First-principles data

r2SCAN+D3(BJ) gives Zr2PtS6 (P-31m) (+2% biaxial strain in the (0001) plane) a calculated energy band gap of 1.34 eV.
PET-OMat-S (machine-learned potential) predicts that Co4Ag3 (I4/mmm) has an enthalpy of formation of 0.24 eV per atom.